Computed values

Compound & Space group & Case & Theory & Remark & Surface energy per unit area [J/m²] \\
\hline
KSbS2 (001) & C2/c, No. 15 & 5.9 Å thick film & PET-MAD-S 1.6 (machine-learned potential) & - & 0.16 \\
LaPtIn (10-10) & P-62m, No. 189 & 6.7 Å thick film & PBE & - & 1.03 \\
β-ZrSi & Cmcm & (110) surface, 13.9 Å film & PET-OMAD-S (machine-learned potential) & - & 2.37 \\
ZrTiCS (11-20) & R3m, No. 160 & 10.0 Å thick film & vdW-DF-cx & doubtful: it includes the strain energy of another functional's geometry & 2.42 \\
CdHgSTe (11-20) & P3m1, No. 156 & 8.7 Å thick film & PBE & doubtful: it includes the strain energy of another functional's geometry & 0.06 \\
scandium orthotantalate (ScTaO4) & I-4m2, No. 119 & (100) slab, 3.9 Å thick film & SevenNet-0 (machine-learned potential) & - & 0.64 \\
RhCo (100) & Pmmn, No. 59 & 6.5 Å thick film & optB88-vdW & doubtful: it includes the strain energy of another functional's geometry & 2.75 \\
rock-salt zirconium(III) nitride (001) & Fm-3m, No. 225 & 4.6 Å thick film & PET-OMat-S (machine-learned potential) & - & 1.24 \\